Simulation summary

HSE06 gives ordered Ta$_{0.5}$Nb$_{0.5}$Ir$_5$ (space group C2/m) a cell volume per atom of 14 Å³ per atom.